According to LDA, the (100) surface of LaRhO3 [Pnma] (8.6 Å film) has a specific surface energy of 1.7 J/m².
Experimentally, the (111) surface of CaF2 (Fm-3m) has a surface energy of 0.45 J/m² (fluorite, single crystal, (111) face, cleavage). At the PET-MAD-S 1.6 (machine-learned potential) level, the (111) surface of CaF2 [Fm-3m] (12.7 Å film) shows a specific surface energy of 0.5 J/m².
At the revPBE level, a (001) slab of potassium palladium fluoride (K2PdF4) [I4/mmm, #139] (slab thickness = 19.2 Å) (remark: doubtful) shows a specific surface energy of 0.2 J/m².
According to PBEsol, Hg3S2Te(11-20) [P3m1, #156] (slab thickness = 4.4 Å) (remark: doubtful: it includes the strain energy of another functional's geometry) has a specific surface energy of 0.2 J/m².
According to PET-OMAD-S (machine-learned potential), intermetallic PdAu3(100) [I4/mmm, #139] (slab thickness = 6.1 Å) has a specific surface energy of 1.4 J/m².
At the MACE-MPA-0 (machine-learned potential) level, In5As3Sb2(100) [Imm2, #44] (slab thickness = 4.5 Å) shows a specific surface energy of 0.4 J/m².
According to PBEsol, a (010) slab of niobium tungsten boride (NbWB2) [Amm2, #38] (slab thickness = 9.6 Å) (remark: doubtful: it includes the strain energy of another functional's geometry) has a specific surface energy of 4.2 J/m².
According to PBEsol, Nb2Cr2CN(110) [P4mm, #99] (slab thickness = 4.3 Å) has a specific surface energy of 2.2 J/m².
At the PBE level, rock-salt TiN(110) (slab thickness = 4.5 Å) shows a specific surface energy of 2.8 J/m².
According to PBE, a (110) slab of niobium oxide (NbO) [Pm-3m, #221] (slab thickness = 16.8 Å) (remark: doubtful: it includes the strain energy of another functional's geometry) has a specific surface energy of 2.0 J/m².
According to LDA, the (100) surface of Ti2GeSi3 [C2] (6.3 Å film) (remark: doubtful: it includes the strain energy of another functional's geometry) has a specific surface energy of 2.1 J/m².
At the PET-OMAD-S (machine-learned potential) level, a (11-20) slab of silver hafnium nitride (AgHf2N3) [R-3m, #166] (slab thickness = 9.8 Å) shows a specific surface energy of 1.8 J/m².